WGe2, (101) film, about 12 Å thick, with As for the outermost Ge
functional: LDA
DOS within ~0.2 eV of EF: 0.326 states/eV per atom

Nb2Co2In (space group P4/mbm), (100) surface, 3.5 Å film
functional: PBEsol
DOS within ~0.2 eV of EF: 1.320 states/eV per atom
spin polarization ratio near the Fermi energy: -12.67 %
largest local magnetic moment (spin contribution): 0.534 Bohr magnetons

TiNi3 (space group I4/mmm), (100) surface, 3.5 Å film
functional: PBEsol
DOS within ~0.2 eV of EF: 1.215 states/eV per atom

tetragonal CeGeTi (space group P4/nmm, No. 129), (100) surface, 8.0 Å film
functional: PBEsol+SOC
DOS within ~0.2 eV of EF: 2.847 states/eV per atom
largest local magnetic moment (spin contribution): 0.940 Bohr magnetons
maximum absolute m_orb over all atomic sites: 0.852 Bohr magnetons

Ti2Mo2Rh (space group I4/mmm), (110) surface, 6.6 Å film
functional: BEEF-vdW
DOS within ~0.2 eV of EF: 1.226 states/eV per atom

Ca5PdAu4 (space group P4/mmm), (110) surface, 7.5 Å film
functional: PBEsol
DOS within ~0.2 eV of EF: 0.563 states/eV per atom

Hf2Zr3N4 (space group P-3m1), (10-11) surface, 10.9 Å film
functional: LDA
DOS within ~0.2 eV of EF: 0.456 states/eV per atom

orthorhombic MoV₅ (space group Cmmm, No. 65)
functional: PBEsol
DOS within ~0.2 eV of EF: 1.402 states/eV per atom

rhombohedral Co₃Ti (space group R3̄m, No. 166), (0001) surface, 6.1 Å film
functional: PBEsol
DOS within ~0.2 eV of EF: 1.131 states/eV per atom
spin polarization ratio near the Fermi energy: -53.74 %
largest local magnetic moment (spin contribution): 1.278 Bohr magnetons

rhombohedral AuBaGa₂ (space group R3̄m, No. 166)
functional: HSE06
DOS within ~0.2 eV of EF: 0.537 states/eV per atom
mean Fermi speed: 5.708 10⁵ m/s

Ta3W4Mo (space group P4/mmm), (110) surface, 6.8 Å film
functional: PBEsol
remark: doubtful
DOS within ~0.2 eV of EF: 0.918 states/eV per atom

GeMnZr, (001)-oriented slab, about 14 Å thick (on the ordered crystal's own axes), with Ta for the outermost Zr
functional: SOGGA
DOS within ~0.2 eV of EF: 0.672 states/eV per atom
spin polarization ratio near the Fermi energy: 27.53 %
largest local magnetic moment (spin contribution): 0.285 Bohr magnetons

hexagonal Ir₃V (space group P6₃/mmc, No. 194), (0001) surface, 4.3 Å film
functional: BLYP
DOS within ~0.2 eV of EF: 1.292 states/eV per atom

tetragonal Co₈Rh (space group I4/mmm, No. 139), (100) surface, 11.2 Å film
functional: PBEsol
DOS within ~0.2 eV of EF: 1.238 states/eV per atom
spin polarization ratio near the Fermi energy: -58.80 %
largest local magnetic moment (spin contribution): 1.901 Bohr magnetons

BaIrPdIn2 (space group P4/nmm), (100) surface, 7.0 Å film
functional: r²SCAN
DOS within ~0.2 eV of EF: 0.645 states/eV per atom

tetragonal Fe₃Pd₅ (space group P4/mmm, No. 123), (110) surface, 3.8 Å film
functional: r²SCAN
DOS within ~0.2 eV of EF: 0.811 states/eV per atom
spin polarization ratio near the Fermi energy: -56.10 %
largest local magnetic moment (spin contribution): 3.390 Bohr magnetons